| crystal | symmetry | system | observed | method | result |
|---|---|---|---|---|---|
| TaP (tantalum phosphide) | P$\bar{6}$m2 | - | - | PET-OMAD-S (machine-learned potential) | elastic constant C44 191.0 GPa; Poisson's ratio (Hill average) 0.260; longitudinal speed of sound in a polycrystal 5.534 km/s; transverse speed of sound in a polycrystal 3.150 km/s; elastic Debye temperature 418.5 K |
| Cu$_3$SbSe$_4$ | P$\bar{4}$3m | - | Cu3SbSe4 (I-42m): density 6 g/cm³ (298 K, pycnometric) | GGA-PBEsol | density 6.547 g/cm³; mean distance to the nearest neighbour 2.531 Å; lattice constant a 5.422 Å; mean distance from the Sb site to its 4 nearest neighbours 2.711 Å |
| hexagonal close-packed yttrium | - | at a pressure of 1.5 GPa | - | GGA-PBEsol | density of states within about 0.2 eV of the Fermi level 1.915 states/eV per atom; mean Fermi velocity 2.664 10⁵ m/s; Drude plasma energy (mean over directions) 4.307 eV; Drude plasma energy (in the basal plane) 3.636 eV; Drude plasma energy (along c) 5.404 eV; resistivity times mean free path, ρλ (mean over directions) 9.288 10⁻¹⁶ Ω m² |
| cubic BaF2 | Fm-3m | - | shear modulus 25.1 GPa (fluorite), Young's modulus 66.8 GPa (298 K, Hill average of single-crystal elastic constants), C11 89.48 GPa (CaF2 type, single crystal, 295 K), C12 41.48 GPa (cubic, single crystal, 293 K), C44 25.3 GPa (293 K), Poisson's ratio 0.303 (fluorite, single crystal, 295 K, Hill average of single-crystal constants, ultrasonic pulse) | PET-OMAD-S (machine-learned potential) | shear modulus (Hill average) 22.17 GPa; Young's modulus (Hill average) 59.57 GPa; elastic constant C11 91.61 GPa; elastic constant C12 49.42 GPa; elastic constant C44 22.91 GPa; Poisson's ratio (Hill average) 0.344 |